Computed values

rev-vdW-DF2 predicts that the band of the bend of CH bonded to two C and Hf (mixed with the C-C stretch of CH bonded to two C and Hf; the highest in wavenumber of 5 such; one mode per cell) at the reacting site after the step N-H* + Hf(MeCp)2Me(OMe) → N-Hf(MeCp)2(OMe)* + CH4 on β-Si3N4(0001) with 6.0 NH2 and 6.0 NH per nm² (1.5 nm² cell) (remark: such values missed their lab check in r2SCAN+rVV10; the product may have lower forms) has a harmonic wavenumber of 1497 cm-1.
HSE06 at r2SCAN's lattice gives Sb on Si's site next to interstitial O in diamond cubic Si [Fd-3m] (charge +1, C1 but nearly Cs symmetry, local vibrational mode: the 2nd highest of 2, mostly of atoms other than the defect's O) a harmonic wavenumber (64-site cell, one k-point) of 639 cm-1.
PBEsol predicts that the band of the O-H stretch of OH bonded to Hf and Si (one mode per cell) at the reacting site before the step Hf-O-H* + SiH3(NiPr2) → Hf-O-SiH3* + HNiPr2 (earlier: HfCl4 binds at O-H and loses Cl as HCl, then H2O replaces the grafted group's Cl with OH, releasing HCl (three times)) on α-cristobalite SiO2(101) with 4.9 single silanols per nm² (1.6 nm² cell) (remark: such values missed their lab check in r2SCAN+rVV10) has a harmonic wavenumber of 3541 cm-1.
PBEsol predicts that the band of the antisymmetric N-C stretch of CH3 bonded to N (mixed with the skeletal bend at Al bonded to N and three O; one mode per cell) at the reacting site after the step SiMe3(NMe2) → SiMe3* + NMe2* on bare α-Al2O3(0001) (1.4 nm² cell) (remark: such values missed their lab check in r2SCAN+rVV10; the product may have lower forms) has a harmonic wavenumber of 1185 cm-1.
r2SCAN+rVV10 gives the band of the Ge-H stretch of GeH bonded to three Ge (3 modes per cell) at the reacting site after the step Si2H6(g) → Si2H5* + H* (at two bonded surface atoms (bare Ge and bare Ge)) on Ge(110) covered with hydrogen except at the reacting site (1.4 nm² surface cell) (remark: the product may have lower forms) a harmonic wavenumber (intensity-weighted mean) of 2058 cm-1, an anharmonic wavenumber (Morse estimate) of 1978 cm-1 and a harmonic wavenumber with D in place of H of 1465 cm-1.
r2SCAN gives Sn on Hf's site next to interstitial H in monoclinic HfO2 [P21/c] (charge -1, C1 symmetry, local vibrational mode: the highest of 3) a harmonic wavenumber of 1451 cm-1 and a harmonic wavenumber (D in place of the defect's H) of 1042 cm-1.
PBEsol at r2SCAN's lattice predicts that an O interstitial paired with a Si dopant on a Ga site in InGaZnO$_{4}$ [P2/m, No. 10] (Ga and Zn ordered in rows, charge -1, C1 symmetry, local vibrational mode: the 3rd highest of 4) (remark: its lab check passed, but had no case like this) has a harmonic wavenumber of 768 cm-1.
rev-vdW-DF2 predicts that the band of the scissor of OH2 bonded to Ga (the lower in wavenumber of 2 such; 2 modes per cell) on GaN(0001) surface with 75% of the surface Ga sites terminated by OH and 25% by H$_{2}$O (1.0 nm² surface cell) (remark: the slab has an unscreened polarization field) has a harmonic wavenumber (intensity-weighted mean) of 1493 cm-1.